DFT results

Calculations on the reaction C5H9O2* → C5H9O* + O* at a full inhibitor layer of pivalic acid (bound by tBuCOOH → C5H9O2* + ½ H2; 3.8 per nm²) on bare Ru(0001) (1.57 nm² cell) with transition-state theory on optB88-vdW//r2SCAN+rVV10 (remark: r2SCAN+rVV10 missed its lab check on layers' densities and losses; faster ways of decomposing weren't searched; the loss may only thin the layer; the product can fall back, so it assumes a further step that takes 1 s; the products may lie far above their lowest places; with estimated vibrations) yield a log10 of the net rate per site in s⁻¹ at 150 °C, ignoring competing reactions of -4.8, a log10 of the net rate per site in s⁻¹ at 250 °C, ignoring competing reactions of -4.0, a log10 of the net rate per site in s⁻¹ at 350 °C, ignoring competing reactions of -3.4 and a log10 of the net rate per site in s⁻¹ at 450 °C, ignoring competing reactions of -2.9.

Calculations on the reaction [C6H6N]H* + HfCl4 → [C6H6N]HfCl3* + HCl at a full inhibitor layer of aniline (bound by aniline → aniline*; 1.8 per nm²) on clean (111) surface of platinum (1.67 nm² cell, gas at 10 Pa) with transition-state theory on optB88-vdW//r2SCAN+rVV10 (remark: not checked against measurements; no saddle was found; the products lie above the transition state; with estimated vibrations) yield a log10 of the net rate per site in s⁻¹ at 150 °C, ignoring competing reactions of -7.6.

Calculations on the reaction Ru(PhEt)(Et-chd) → Ru(PhEt)* + Et-chd (with further changes of bonds; Ru(PhEt)(Et-chd) = (1-ethyl-1,4-cyclohexadiene)(ethylbenzene)ruthenium) on TiN(111) + 1 ML O (next-layer N sites) + 1/3 ML H (on O) (0.93 nm² cell, gas at 10 Pa) with transition-state theory on rev-vdW-DF2//r2SCAN+rVV10 (remark: this method missed its lab check on sticking probabilities; from a constrained structure, not a true saddle; with estimated vibrations) yield a log10 of the reactive sticking coefficient at 250 °C of -10.7.

Calculations on the reaction [C4H9S]* + TiI4 → I* + [C4H9S]TiI3 at a full inhibitor layer of butanethiol (bound by BuSH → C4H9S* + ½ H2; 6.1 per nm²), less one molecule per cell, on clean (111) surface of copper (1.48 nm² cell, gas at 10 Pa) with transition-state theory on rev-vdW-DF2//r2SCAN+rVV10 (remark: not checked against measurements; from a constrained structure, not a true saddle; the top may be a constrained point on the way into the layer; with estimated vibrations) yield an Arrhenius Ea of the reaction from the adsorbed state at 400 °C of 1.98 eV, a log10[k(400 °C)/s⁻¹] for the adsorbed precursor state reacting of -1.7, a log10 of the reverse rate constant in s⁻¹ at 400 °C of -1.9 and a log10 of the reactive sticking coefficient at 400 °C of -14.4.

With transition-state theory on r2SCAN+rVV10, we obtain for the reaction C4H9S* → C4H8 + S* + H* at a full inhibitor layer of butanethiol (bound by BuSH + OH* → C4H9S* + H2O; 3.8 per nm²) on OH-terminated disordered RuO2 layer on Ru(0001) at 3.8 OH/nm², modelling native ruthenium oxide (1.57 nm² cell) (remark: this method missed its lab check on layers' densities and losses; its electronic state is in doubt; one patch of a glass that a learned potential made; the loss may only thin the layer) a log10 of the net rate per site in s⁻¹ at 150 °C, ignoring competing reactions of -4.0, a log10 of the net rate per site in s⁻¹ at 250 °C, ignoring competing reactions of -0.7, a log10 of the net rate per site in s⁻¹ at 350 °C, ignoring competing reactions of 1.5 and a log10 of the net rate per site in s⁻¹ at 450 °C, ignoring competing reactions of 3.2.

With transition-state theory on rev-vdW-DF2//r2SCAN+rVV10, we obtain for the reaction O-H* + MoO2(acac)2 → O-MoO2(acac)* + Hacac (MoO2(acac)2 = bis(acetylacetonato)dioxomolybdenum) at a full inhibitor layer of acetylacetone (enol) (bound by Hacac + OH* → C5H7O2* + H2O; 3.6 per nm²), less one molecule per cell, on a-Al2O3 (7.2 OH/nm²) (1.11 nm² cell, gas at 10 Pa) (remark: not checked against measurements; crowded by its periodic images; from a constrained structure, not a true saddle; one patch of a glass that a learned potential made; the inhibitors move aside, over an unknown barrier; the slab has a lower form; the top may be a constrained point on the way into the layer; with estimated vibrations) a log10 of the net rate per site in s⁻¹ at 150 °C, ignoring competing reactions of -8.8, a log10 of the net rate per site in s⁻¹ at 250 °C, ignoring competing reactions of -8.1 and a log10 of the net rate per site in s⁻¹ at 350 °C, ignoring competing reactions of -7.5.

Calculations on the reaction O-H* + Ru(EtCp)2 → O-Ru(EtCp)* + EtCpH (Ru(EtCp)2 = bis(ethylcyclopentadienyl)ruthenium) at a full inhibitor layer of (dimethylamino)trimethylsilane (bound by SiMe3(NMe2) + H* → SiC3H9* + C2H7N; 2.8 per nm²), less one molecule per cell, on hydroxylated wurtzite ZnO(0001) (5.6 bridging OH/nm²) (1.44 nm² cell, gas at 10 Pa) with transition-state theory on r2SCAN+rVV10 (remark: not checked against measurements; an unconfirmed saddle; the polar slab has an unscreened field; with estimated vibrations) yield an Arrhenius Ea of the reaction from the adsorbed state at 250 °C of 2.30 eV, a log10 of the frequency factor for reaction of the adsorbed molecule in s⁻¹ at 250 °C of 12.9, a log10[k(250 °C)/s⁻¹] for the adsorbed precursor state reacting of -9.2, a log10 of the reverse rate constant in s⁻¹ at 250 °C of 10.1 and a log10 of the reactive sticking coefficient at 250 °C of -18.5.

Calculations on the reaction MoCl5 → MoCl4* + Cl* at a full inhibitor layer of 1-octanethiol (bound by OctSH → C8H17S* + ½ H2; 6.1 per nm²) on bare W(110) (1.48 nm² cell, gas at 10 Pa) with transition-state theory on r2SCAN+rVV10 (remark: not checked against measurements; from a constrained structure, not a true saddle; the adsorbed precursor is ionized, so this holds only at about one per cell; the top may be a constrained point on the way into the layer; with estimated vibrations) yield a log10 of the frequency factor for reaction of the adsorbed molecule in s⁻¹ at 400 °C of 11.8 and a log10[k(400 °C)/s⁻¹] for the adsorbed precursor state reacting of -23.6.

Calculations on the reaction [C4H10O3P]* + Ru(tmm)(CO)3 → [C4H10O3P]Ru(tmm)(CO)2* + CO (Ru(tmm)(CO)3 = tricarbonyl(trimethylenemethane)ruthenium) at a full inhibitor layer of butylphosphonic acid (bound by BuPO3H2 + OH* → PC4H10O3* + H2O; 3.4 per nm²) on amorphous MoO3, OH coverage 4.1 nm⁻² (native MoOx model) (1.46 nm² cell) with r2SCAN+rVV10 (remark: an unconfirmed saddle; one patch of a glass that a learned potential made) yield a d(Ru–O) of the reacting pair at the TS of 2.72 Å and a d(Ru–C) of the reacting pair at the TS of 2.75 Å.

Calculations on the reaction Ru(cymene)(chd) → Ru(cymene)* + chd (Ru(cymene)(chd) = (1,3-cyclohexadiene)(p-cymene)ruthenium) on amorphous Ta2O5 with 4.7 OH per nm² (1.27 nm² cell) with r2SCAN+rVV10 (remark: this method missed its lab check on barriers; a lower path may exist; one patch of a glass that a learned potential made; the slab has a lower form) yield a surface reaction barrier starting from the adsorbed state of 2.44 eV and a saddle-point energy relative to the isolated reactants of 0.94 eV.

With transition-state theory on r2SCAN+rVV10, we obtain for the reaction Ru(acac)2(CO)* + H2 → RuH(acac)(CO)* + Hacac on amorphous TiO2 with 4.1 OH per nm², carrying the product of Ru(acac)2(CO)2 → Ru(acac)2(CO)* + CO (1.46 nm² cell, gas at 10 Pa) (remark: not checked against measurements; one patch of a glass that a learned potential made) an Arrhenius Ea of the reaction from the adsorbed state at 250 °C of 0.85 eV, a log10 of the frequency factor for reaction of the adsorbed molecule in s⁻¹ at 250 °C of 9.9, a log10[k(250 °C)/s⁻¹] for the adsorbed precursor state reacting of 1.8 and a log10 of the reactive sticking coefficient at 250 °C of -12.5.

Calculations on the reaction O-H* + Ir(MeCp)(chd) → O-Ir(chd)* + MeCpH (Ir(MeCp)(chd) = (1,3-cyclohexadiene)(methylcyclopentadienyl)iridium) at a full inhibitor layer of (dimethylamino)trimethylsilane (bound by SiMe3(NMe2) + H* → SiC3H9* + C2H7N; 2.8 per nm²) on a-SiO2 (4.1 OH/nm²) (1.45 nm² cell, gas at 10 Pa) with transition-state theory on rev-vdW-DF2//r2SCAN+rVV10 (remark: not checked against measurements; from a constrained structure, not a true saddle; one patch of a glass that a learned potential made; the slab has a lower form; with estimated vibrations) yield an Arrhenius Ea of the reaction from the adsorbed state at 250 °C of 3.98 eV, a log10[k(250 °C)/s⁻¹] for the adsorbed precursor state reacting of -24.9 and a log10 of the reactive sticking coefficient at 250 °C of -39.1.

With HSE06-D3(BJ)//r2SCAN+rVV10, we obtain for the reaction O-H* + Ru(C6H6)(chd) → O-Ru(chd)(C6H6·H)* (Ru(C6H6)(chd) = (benzene)(1,3-cyclohexadiene)ruthenium) on (0001) surface of β-Si3N4 with 6.0 OH and 6.0 NH groups per square nanometre (1.50 nm² cell) (remark: r2SCAN+rVV10 missed its lab check on barriers; a lower path may exist; the slab has a lower form) a surface reaction barrier starting from the adsorbed state of 1.68 eV and a saddle-point energy relative to the isolated reactants of 0.89 eV.

With r2SCAN+rVV10, we obtain for the reaction MoCl5 → MoCl4* + Cl* at a full inhibitor layer of butylphosphonic acid (bound by BuPO3H2 → PC4H10O3* + ½ H2; 5.4 per nm²) on clean (0001) surface of cobalt (1.47 nm² cell) (remark: not checked against measurements; a surface atom is drawn up, over an unknown barrier; from a constrained structure, not a true saddle; the adsorbed precursor is ionized, so this holds only at about one per cell; the true top may be higher) a surface reaction barrier starting from the adsorbed state of 3.08 eV.

With r2SCAN+rVV10, we obtain for the reaction O-[C5H10F3Si]* + Hf(NMe2)4 → O-Hf(NMe2)3* + [C5H10F3Si]NMe2 (Hf(NMe2)4 = tetrakis(dimethylamido)hafnium) at a full inhibitor layer of (dimethylamino)dimethyl(3,3,3-trifluoropropyl)silane (bound by SiMe2(C2H4CF3)(NMe2) + H* → SiC5H10F3* + C2H7N; 1.7 per nm²), less one molecule per cell, on a-HfO2 (6.7 OH/nm²) (1.19 nm² cell) (remark: an unconfirmed saddle; one patch of a glass that a learned potential made) a d(Si–N) of the reacting pair at the TS of 1.89 Å, a d(Hf–O) of the reacting pair at the TS of 2.04 Å, a d(Si–O) of the reacting pair at the TS of 2.39 Å and a d(Hf–N) of the reacting pair at the TS of 2.35 Å.

With transition-state theory on rev-vdW-DF2//r2SCAN+rVV10, we obtain for MoO2Cl2 adsorbed on bare Rh(111) (0.99 nm² cell) (remark: this method missed its lab check on desorption; its electronic state is in doubt; r2SCAN+rVV10's magnetism here may be an artefact) an Arrhenius activation energy of molecular desorption at 250 °C of 1.71 eV, a common logarithm of k_des in s⁻¹ for the molecularly adsorbed species leaving intact at 150 °C of -3.1, a common logarithm of k_des in s⁻¹ for the molecularly adsorbed species leaving intact at 250 °C of 0.8, a common logarithm of k_des in s⁻¹ for the molecularly adsorbed species leaving intact at 350 °C of 3.4 and a common logarithm of k_des in s⁻¹ for the molecularly adsorbed species leaving intact at 450 °C of 5.3.

With transition-state theory on r2SCAN+rVV10 (no better than guessing on published processes), we obtain for the initial uptake of bis(ethylbenzene)molybdenum with no inhibitor on pristine Co(0001) compared to a-SiO2 with a surface OH density of 4.1 per nm² (precursor at 10 Pa) (remark: this method missed its lab check on sticking probabilities; first steps on ideal surfaces, not a film's selectivity; one patch of a glass that a learned potential made; the limits are for a further step that takes 1 s or no time; the slab has a lower form; this approach missed its lab check on selectivity; uptake on Co(0001) may be too high; uptake on SiO2 is rough) a lower bound on the orders of magnitude by which uptake is faster on Co(0001) than on SiO2 at 150 °C of 5.9, a lower bound on the orders of magnitude by which uptake is faster on Co(0001) than on SiO2 at 250 °C of 5.9, a lower bound on the orders of magnitude by which uptake is faster on Co(0001) than on SiO2 at 350 °C of 5.9, an upper limit of the common logarithm of the uptake rate on Co(0001) divided by that on SiO2, 150 °C of 7.4, an upper limit of the common logarithm of the uptake rate on Co(0001) divided by that on SiO2, 250 °C of 9.7 and an upper limit of the common logarithm of the uptake rate on Co(0001) divided by that on SiO2, 350 °C of 11.3.

With HSE06-D3(BJ)//r2SCAN+rVV10, we obtain for the reaction O-H* + Mo(cht)(CO)3 → O-Mo(CO)3(cht·H)* (Mo(cht)(CO)3 = tricarbonyl(cycloheptatriene)molybdenum) on hydroxylated m-ZrO2(-111), bridging OH coverage 4.5 nm⁻² (1.33 nm² cell) (remark: r2SCAN+rVV10 missed its lab check on barriers; a lower, reacted state exists; includes a rearrangement of the surface) a surface reaction barrier starting from the adsorbed state of 0.80 eV.

With r2SCAN+rVV10, we obtain for the reaction Si-H* + MoO2Cl2 → Si-(MoO2Cl2·H)* on NH2- and H-passivated Si(100)-(2×1) with one of each on every dimer and the NH2 groups lined up on a single side of the row (1.18 nm² cell) (remark: this method missed its lab check on barriers; an approximate top, which may be no true saddle) a surface reaction barrier starting from the adsorbed state of 1.00 eV and a saddle-point energy relative to the isolated reactants of -0.22 eV.

Calculations on the reaction O-H* + HfCp(NMe2)3 → O-Hf(C5H5)(NMe2)2* + HNMe2 (HfCp(NMe2)3 = (cyclopentadienyl)tris(dimethylamido)hafnium) on OH-terminated wz-CoO(0001), 5.7 bridge-bonded OH per nm², a model for cobalt's native oxide (1.40 nm² cell, gas at 10 Pa) with transition-state theory on r2SCAN+rVV10 (remark: not checked against measurements; an upper limit) yield an Arrhenius activation energy for product desorption into the gas phase at 250 °C of 0.46 eV, a log10 of the prefactor of desorption of the gaseous product in s⁻¹ at 250 °C of 16.5 and a base-10 logarithm of the product desorption rate constant in s⁻¹ at 250 °C of 12.1.

With transition-state theory on rev-vdW-DF2//r2SCAN+rVV10, we obtain for the reaction Ta(NMe2)5 → Ta(NMe2)4* + NMe2* (Ta(NMe2)5 = pentakis(dimethylamido)tantalum) at a full inhibitor layer of acetic acid (bound by AcOH → C2H3O2* + ½ H2; 5.2 per nm²) on bare cubic-phase TaN(100) with a distortion (1.54 nm² cell, gas at 10 Pa) (remark: not checked against measurements; from a constrained structure, not a true saddle; its electronic state is in doubt; the ideal slab's distortion is peculiar to this cell; with estimated vibrations) a log10[k(250 °C)/s⁻¹] for the adsorbed precursor state reacting of -32.3.

Calculations on the reaction RuCp2 → Ru(C5H5)* + C5H5* (RuCp2 = bis(cyclopentadienyl)ruthenium) on clean (111) surface of iridium (1.02 nm² cell, gas at 10 Pa) with transition-state theory on optB88-vdW//r2SCAN+rVV10 (remark: r2SCAN+rVV10 missed its lab check on sticking probabilities; crowded by its periodic images; from a constrained structure, not a true saddle; the adsorbed molecule has a nearly broken bond; with estimated vibrations) yield a log10 of the net rate per site in s⁻¹ at 150 °C, ignoring competing reactions of -3.8, a log10 of the net rate per site in s⁻¹ at 250 °C, ignoring competing reactions of -0.6, a log10 of the net rate per site in s⁻¹ at 350 °C, ignoring competing reactions of 1.6 and a log10 of the net rate per site in s⁻¹ at 450 °C, ignoring competing reactions of 2.7.

Calculations on the reaction C5H13O2Si* + H2 → C5H14O2Si + H* at a full inhibitor layer of trimethoxy(propyl)silane (bound by Si(nPr)(OMe)3 → SiC5H13O2* + CH3O*; 1.3 per nm²) on pristine C54-TiSi2(001) (1.57 nm² cell) with optB88-vdW//r2SCAN+rVV10 (remark: r2SCAN+rVV10 missed its lab check on layers' densities and losses; the slab has a lower form) yield an energy change of reaction from isolated reactants to adsorbed products of 0.30 eV, a reaction energy between isolated reactants and isolated products of 2.05 eV and an energy required to desorb the gaseous product of 1.76 eV.

Calculations on tricarbonyl(cycloheptatriene)molybdenum adsorbed on a full inhibitor layer of acetic acid (bound by AcOH → C2H3O* + O* + ½ H2; 3.9 per nm²), less one molecule per cell, on clean (110) surface of molybdenum (1.54 nm² cell) with transition-state theory on optB88-vdW//r2SCAN+rVV10 (remark: not checked against measurements; with estimated vibrations) yield an Arrhenius activation energy of molecular desorption at 250 °C of 1.57 eV, a common logarithm of k_des in s⁻¹ for the molecularly adsorbed species leaving intact at 150 °C of 2.6, a common logarithm of k_des in s⁻¹ for the molecularly adsorbed species leaving intact at 250 °C of 6.2 and a common logarithm of k_des in s⁻¹ for the molecularly adsorbed species leaving intact at 350 °C of 8.6.